Calculations on an O atom (bonded to 1 Al at 1.88 Å and 2 Zr at 2.05 to 2.14 Å; 2.8 Å from the defect's centre; 1.7 Å into the amorphous ZrO2 from the interface) at an O vacancy (charge +2; 3.1 Å into the amorphous ZrO2 from the interface) in a stack of all-amorphous ZrO2-on-Al2O3 stack with hybrid DFT (HSE06) (remark: one small model of the interface; includes a wider rearrangement of the stack) yield a q_O (IAO, ground state) of -0.84 e.

With hybrid DFT (HSE06), we obtain for an O atom (bonded to 1 H at 0.96 Å and 1 Si at 1.64 Å with an angle of 112°; bonded to the added H; 2.0 Å into the amorphous SiO2 from the interface) at interstitial H (charge +1; 2.2 Å into the amorphous SiO2 from the interface) in a stack of m-phase HfO2(001) on an amorphous SiO2 layer (remark: one small model of the interface; includes a wider rearrangement of the stack) a q_O (IAO, ground state) of -0.85 e.

With hybrid DFT (HSE06), we obtain for an O atom (bonded to 2 Si at 1.60 to 1.62 Å with an angle of 138°; 4.1 Å into the amorphous SiO2 from the interface) in a stack of SiO2/Si(110) stack (structure 2) (remark: one small model of the interface) a q_O (IAO, ground state) of -0.93 e.

Calculations on an O atom (bonded to 3 Al at 1.72 to 1.89 Å; 1.2 Å into the amorphous Al2O3 from the interface) in a stack of In0.5Ga0.5As(110)–Al2O3 interface structure with hybrid DFT (HSE06) (remark: one small model of the interface; the alloy is an ordered stand-in) yield a q_O (IAO, ground state) of -0.92 e.

With hybrid DFT (HSE06), we obtain for an O atom (bonded to 3 Al at 1.70 to 2.01 Å; 2.6 Å from the defect's centre; 2.9 Å into the amorphous Al2O3 from the interface at the N face (000-1) of Al0.25Ga0.75N) at an O vacancy (charge 0; 1.1 Å into the amorphous Al2O3 from the interface at the N face (000-1) of Al0.25Ga0.75N) in a stack of Al0.25Ga0.75N(0001)–Al2O3 interface structure (remark: one small model of the interface; the glass has partly ordered; atoms move off their sites) a q_O (IAO, ground state) of -0.91 e.

With hybrid DFT (HSE06), we obtain for an O atom (bonded to 2 Hf at 2.05 to 2.09 Å and 2 La at 2.47 to 3.07 Å; 0.4 Å into the amorphous HfO2 from the interface) in a stack of all-amorphous La2O3-on-HfO2 stack (remark: one small model of the interface) a q_O (IAO, ground state) of -0.77 e.

With hybrid DFT (HSE06), we obtain for an O atom (bonded to 4 Hf at 2.07 to 2.42 Å; 4.0 Å from the defect's centre; 2.9 Å into the amorphous HfO2 from the interface) at a Si dangling bond (backed by three Si) with Sb in place of the Si (charge 0; 0.3 Å into the Si from the interface) in a stack of HfO2/Si(001) stack (remark: one small model of the interface) a q_O (IAO, ground state) of -0.84 e.

Calculations on an O atom (bonded to 3 Al at 1.78 to 1.84 Å; 2.4 Å from the defect's centre; 5.3 Å into the amorphous Al2O3 from the interface) at an O vacancy (charge 0; 5.1 Å into the amorphous Al2O3 from the interface) in a stack of all-amorphous Al2O3-on-InGaZnO4 stack with hybrid DFT (HSE06) (remark: one small model of the interface) yield a q_O (IAO, ground state) of -0.88 e.

Calculations on an O atom (bonded to 2 Si at 1.61 to 1.62 Å with an angle of 144°; 5.9 Å into the amorphous SiO2 from the interface) in a stack of orthorhombic Hf0.5Zr0.5O2(100)/amorphous SiO2 stack with hybrid DFT (HSE06) (remark: one small model of the interface; the alloy is an ordered stand-in) yield a q_O (IAO, ground state) of -0.92 e.

With hybrid DFT (HSE06), we obtain for an O atom (bonded to 1 Ga at 1.92 Å, 1 Zn at 1.97 Å and 1 In at 2.07 Å; 6.4 Å into the amorphous InGaZnO4 from the interface) in a stack of all-amorphous HfO2-on-InGaZnO4 stack (remark: one small model of the interface) a q_O (IAO, ground state) of -0.97 e.

With hybrid DFT (HSE06), we obtain for an O atom (bonded to 1 Si at 1.60 Å and 1 Hf at 1.96 Å with an angle of 146°; 0.7 Å into the amorphous HfO2 from the SiO2/HfO2 interface nearest the channel's lower face) in a stack of HfO2/SiO2 on Si(001) (model 2) (remark: one small model of the interface) a q_O (IAO, ground state) of -0.87 e.

Calculations on an O atom (bonded to 1 Si at 1.68 Å, 1 Ga at 1.90 Å and 1 Zn at 2.07 Å; bonded to the added Si; 3.7 Å into the amorphous InGaZn4O7 from the interface) at Si on Zn's site with added H (charge +3; 2.3 Å into the amorphous InGaZn4O7 from the interface) in a stack of all-amorphous Al2O3-on-InGaZn4O7 stack with hybrid DFT (HSE06) (remark: one small model of the interface; includes a wider rearrangement of the stack) yield a q_O (IAO, ground state) of -0.95 e.

Calculations on an O atom (bonded to 2 Al at 1.71 to 1.77 Å with an angle of 135°; 3.0 Å into the amorphous Al2O3 from the interface) in a stack of amorphous Al2O3 film on ZnO(11-20) with hybrid DFT (HSE06) (remark: one small model of the interface) yield a q_O (IAO, ground state) of -0.93 e.

Calculations on an O atom (bonded to 2 Si at 1.63 to 1.64 Å with an angle of 132°; 2.5 Å from the defect's centre; 2.8 Å into the amorphous SiO2 from the interface) at an O vacancy (charge 0; 2.7 Å into the amorphous SiO2 from the interface) in a stack of SiO2/Si0.75Ge0.25(001) strained to Si with hybrid DFT (HSE06) (remark: one small model of the interface; the alloy is an ordered stand-in) yield a q_O (IAO, ground state) of -0.92 e.

Calculations on an O atom (bonded to 3 Hf at 2.10 to 2.21 Å; 5.5 Å into the amorphous HfO2 from the interface) in a stack of HfO2 on In-terminated InP(001) with hybrid DFT (HSE06) (remark: one small model of the interface) yield a q_O (IAO, ground state) of -0.83 e.

With hybrid DFT (HSE06), we obtain for an O atom (bonded to 1 Al at 1.77 Å and 2 Hf at 2.03 to 2.17 Å; 0.2 Å into the amorphous Al2O3 from the interface) in a stack of amorphous HfO2 on amorphous Al2O3 (remark: one small model of the interface) a q_O (IAO, ground state) of -0.79 e.